Sr2MgO2I2 (C2/m) was studied in r2SCAN-L, where its harmonic average of the effective mass of holes over crystal directions equals 1.362 m_0.
Within DFT-LDA, C$_8$H$_6$Cl$_4$ (P$\bar{1}$) (in the C$_8$H$_6$Br$_4$ lattice) (remark: doubtful) is found to have a harmonic average of the effective mass of holes over crystal directions of 4.250 m_0.
C$_5$H$_9$NO$_6$S (P$\bar{1}$) (+1.5% uniaxial strain parallel to [001]) was studied in r2SCAN+D3(BJ) (remark: doubtful), where its harmonic average of the effective mass of holes over crystal directions equals 4.678 m_0.
Within DFT-LDA, TiSiO4 (Cmmm) is found to have a harmonic average of the effective mass of holes over crystal directions of 1.743 m_0.
As$_2$SeS$_2$O$_2$ (C2/c) was studied in r2SCAN-L, where its harmonic average of the effective mass of holes over crystal directions equals 0.684 m_0.
Zn2Cd2SSeTe2 (Amm2) (-0.8% biaxial strain in the (001) plane) was studied in PBEsol+D3(BJ) (remark: doubtful: the differences between the cells may be largely numerical noise or rounding), where its harmonic average of the effective mass of holes over crystal directions equals 0.181 m_0.
VNa$_3$Te$_4$ (P$\bar{4}$3m) was studied in DFT (PBEsol), where its harmonic average of the effective mass of holes over crystal directions equals 2.262 m_0, its shear modulus (VRH average) equals 1.45 GPa, its Hill Young's modulus E$_H$ equals 4.03 GPa, its elastic stiffness coefficient c$_{11}$ equals 12.55 GPa and its elastic stiffness coefficient c$_{12}$ equals 2.75 GPa.
KCO$_2$H (Cmcm) was studied in optPBE-vdW (remark: doubtful), where its harmonic average of the effective mass of holes over crystal directions equals 3.046 m_0.